Computed values

Q: What does PET-MAD-S 1.6 (machine-learned potential) give for the (100) surface of PbS2 (space group I4/mcm) (9.1 Å film)?
A: The surface formation energy is 0.38 J/m².

Task: estimate the PBEsol result for the (100) surface of monoclinic CoGe (space group C2/m) (17.1 Å film).
Answer: surface formation energy 2.00 J/m²

Q: What does rVV10 give for a dhcp Co(0001) slab (18.2 Å film) (remark: doubtful: it includes the strain energy of another functional's geometry)?
A: The surface formation energy is 2.33 J/m².
In experiments on Co (Fm-3m), the mean surface energy is 1.95 J/m² (solid at melting point).

Q: What does PBE give for an AgGaO₂(11-20) slab (space group P3m1) (7.8 Å film) (remark: doubtful: it includes the strain energy of another functional's geometry)?
A: The surface formation energy is -0.20 J/m².

Q: What does optB88-vdW give for an alpha-quartz GeO₂(0001) slab (space group P3₂21) (7.6 Å film)?
A: The surface formation energy is 1.20 J/m².

Task: estimate the BLYP result for a Li₂NbBiO₆(11-20) slab (space group R-3) (10.4 Å film) (remark: doubtful: it includes the strain energy of another functional's geometry).
Answer: surface formation energy 0.71 J/m²

Task: estimate the PBE+D3(BJ) result for a defect stannite ZnGa₂S₄(101) slab (18.6 Å film) (remark: doubtful: it includes the strain energy of another functional's geometry).
Answer: surface formation energy 0.85 J/m²

Task: estimate the PET-OMat-S (machine-learned potential) result for a CoNiB₂(100) slab (space group Pmn2₁) (5.9 Å film).
Answer: surface formation energy 2.71 J/m²

Task: estimate the PBE result for a WSiC₂(11-20) slab (space group P6₃mc) (4.7 Å film).
Answer: surface formation energy 1.97 J/m²

Task: estimate the PBEsol result for the (110) surface of Pb2SeTe (space group P4mm) (12.7 Å film).
Answer: surface formation energy 0.20 J/m²

Q: What does PBE give for the (110) surface of WCrSi4 (space group C2/m) (11.6 Å film) (remark: doubtful: it includes the strain energy of another functional's geometry)?
A: The surface formation energy is 2.18 J/m².

Q: What does r2SCAN+D3(BJ) give for a zinc blende AlP(110) slab (space group F-43m) (11.6 Å film) (remark: doubtful: it includes the strain energy of another functional's geometry)?
A: The surface formation energy is 1.20 J/m².